First-principles data

## Ti2CN (P3m1)
HISS results
atomic volume: 9.5 Å³/atom

## HfTiS<sub>2</sub>Se<sub>2</sub> (P-3m1, No. 164)
optB88-vdW results
calculated E<sub>gap</sub>: 0.00 eV

## ScPdSi (P-62m, No. 189)
DFT-LDA results
N(E) within ~0.2 eV of E<sub>F</sub>: 0.576 states/eV per atom

## Au<sub>3</sub>VTe<sub>4</sub> (P-43m, No. 215)
DFT (PBEsol) results
hole effective mass m<sub>h</sub>* harmonically averaged over directions: 0.268 m_e
isotropic shear modulus μ (Hill approximation): 14.43 GPa
Hill-averaged Young's modulus: 37.11 GPa
elastic stiffness coefficient c<sub>11</sub>: 48.68 GPa
elastic stiffness coefficient c<sub>12</sub>: 18.94 GPa

## Hg<sub>3</sub>Zn<sub>3</sub>Se<sub>2</sub>S<sub>2</sub>Te<sub>2</sub> (Cm, No. 8)
DFT (PBEsol) results
K<sub>0</sub>: 55 GPa

## In<sub>3</sub>Al<sub>3</sub>As<sub>2</sub>Sb<sub>4</sub> (P3m1, No. 156)
TPSSh results
calculated minimum direct band gap: 0.180 eV

## CsBaP (P4/nmm, No. 129)
r2SCAN meta-GGA results
average electron effective mass: 0.31 m_e

## LiSr<sub>2</sub>CuAs<sub>2</sub> (P-6m2, No. 187)
DFT (PBEsol) results
remark: doubtful: two programs disagree under PBEsol
average lattice thermal conductivity at room temperature: 3.614 W/(m·K)
phonon thermal conductivity perpendicular to the c-axis at room temperature: 3.967 W/(m·K)
c-axis κ<sub>lat</sub> at room temperature: 2.910 W/(m·K)
κ<sub>l</sub>,avg (300 K, no isotope scattering): 3.655 W/(m·K)

## HfFe4Pd (F-43m)
DFT (PBEsol) results
atomic volume: 12.9 Å³/atom

## La2In3Sn (Cm)
DFT (PBEsol) results
room-temperature resistivity: 67.7 μΩ-cm

## HfZn (P4/nmm, No. 129)
r²SCAN+rVV10 results
E<sub>form</sub>: -0.17 eV/atom

## Pt4InSn7 (P-43m)
r2SCAN meta-GGA results
theoretical density: 10.62 g/cm3
average nearest-neighbor distance ⟨d<sub>NN</sub>⟩: 2.795 Å
lattice parameter a: 6.463 Å
mean Sn–neighbor distance (4 nearest neighbors): 2.797 Å
mean In–neighbor distance (4 nearest neighbors): 2.809 Å

## ZnSb<sub>2</sub> (Immm, No. 71)
HSE06 hybrid DFT results
atomic volume: 24.7 Å³/atom

## Sc<sub>2</sub>Ru<sub>4</sub>BCSi<sub>2</sub> (Amm2, No. 38), fixed Sc<sub>2</sub>Co<sub>4</sub>BCSi<sub>2</sub> cell
HSE06 hybrid DFT results
remark: without LO-TO splitting
top zone-centre optical mode: 766 1/cm

## Ti6AgAu (Pm-3)
HISS results
calculated E<sub>gap</sub>: 0.00 eV

## Ru3Co2Al5 (P2/m)
MACE-MPA-0 (machine-learned potential) results
E<sub>form</sub>: -0.64 eV/atom

## HgMg<sub>3</sub>Se<sub>4</sub> (P-43m, No. 215)
DFT-LDA results
remark: doubtful
average ε<sub>∞</sub>: 6.280
n<sub>∞</sub> (orientational average): 2.506

## Cs<sub>2</sub>KAc<sub>3</sub>Te<sub>6</sub> (C2/m, No. 12)
PET-MAD-S 1.6 (machine-learned potential) results
K<sub>0</sub>: 23 GPa

## Hf3CO2 (I4/mmm)
DFT (PBEsol) results
remark: doubtful: two programs disagree under PBEsol
Drude plasma energy ħω_p averaged over directions: 7.138 eV
c-axis Drude plasma frequency: 5.440 eV
orientation-averaged ρλ product: 7.737 10⁻¹⁶ Ω m²
ρλ figure of merit for basal-plane transport: 6.731 10⁻¹⁶ Ω m²
ρ<sub>0λ</sub> along c: 11.04 10⁻¹⁶ Ω m²

## Fe<sub>4</sub>Ir (I4/m, No. 87)
r2SCAN meta-GGA results
atomic volume: 12.5 Å³/atom

## CaNiZnAl<sub>2</sub> (I4mm, No. 107)
HISS results
remark: without LO-TO splitting
top zone-centre optical mode: 316 1/cm

## CoPt<sub>3</sub>Al<sub>4</sub> (R3, No. 146), at a pressure of 6 GPa
LDA (VWN) results
calculated E<sub>gap</sub>: 0.00 eV

## RhIn<sub>2</sub> (Cmc2<sub>1</sub>, No. 36), uniaxial strain ∥ [001]: +1.5%
r2SCAN meta-GGA results
lowest ω<sub>opt</sub>(Γ) (< 0 if imaginary): 32.58 1/cm

## PdAuAgIn (I-4m2), -3.6% biaxial strain in the (100) plane
TM results
calculated E<sub>gap</sub>: 0.00 eV